## AlGaLa2O6 (C2/m), (001) biaxial strain, ε = -1%
SevenNet-0 (machine-learned potential) results
volume: 12 Å3/atom

## Ba2TiSnO6 (P4/mmm), +4.5% uniaxial strain along [110], other dimensions held
HSE06 results
computed band gap: 3.0 eV

## wurtzite silicon carbide
r2SCAN results
Debye temperature derived from elastic moduli: 1191 K
experimental value: SiC (phase not stated): Debye temperature 1200 K (298 K)

## CdAg2Au (P3m1)
PBE results
lowest optical-branch frequency at the BZ center (negative for an imaginary mode): 42.67 cm⁻¹

## WTaS2Se2 (P-6m2)
PBE+D3(BJ) results
crystallographic density Dx: 8.408 g/cm³
average nearest-neighbor distance ⟨dNN⟩: 2.502 angstrom
lattice parameter along the a axis: 3.283 angstrom
lattice parameter c: 12.41 angstrom
mean distance between the tantalum site and the 6 closest atoms: 2.568 angstrom

## Cu7InO4 (C2/m), (001) biaxial strain, ε = -1%
MACE-MPA-0 (machine-learned potential) results
ΔE vs. the undeformed cell: 0.438 meV/atom
avg. in-plane stress (+ = tension): -0.475 GPa

## ordered W0.25Mo0.75Te2 (Imm2), (001) biaxial strain, ε = -2.4%
optB88-vdW results
harmonic average of the effective mass of holes over crystal directions: 1.312 mₑ

## W2Se3Te (P3m1), +0.5% biaxial strain in the (0001) plane
rev-vdW-DF2 results
lattice parameter along the a axis: 3.376 angstrom
lattice parameter c: 13.32 angstrom
crystallographic density Dx: 9.252 g/cm³
average nearest-neighbor distance ⟨dNN⟩: 2.585 angstrom
shortest Te–neighbor distance in the first coordination shell: 2.721 angstrom
distance from Te to its farthest first-shell neighbor: 2.721 angstrom